Calculated properties

formula; case; functional; remark; zinc-67 quadrupolar coupling C_Q [MHz]; η_Q
a-InGaZnO4; "Zn atom (with a share of the trapped electrons; neighbours O at 1.97, 2.01 and 2.14 Å; nearest metal Ga at 2.49 Å; 1.62 Å from the defect) at an O vacancy holding one H (charge -1; as H on metal; the missing O was bonded to 2 Ga and 1 Zn; nearest metals Ga at 1.6 Å, Zn at 1.6 Å, Ga at 1.9 Å, Zn at 3.6 Å and Ga at 3.8 Å)"; HSE06 on r2SCAN geometries; "such values missed their lab check; a learned potential made the glass; metals trap two of the electrons, and in HSE06 such forms are almost never as stable as charge +1; includes a lasting rearrangement of the glass"; 25.8; 0.65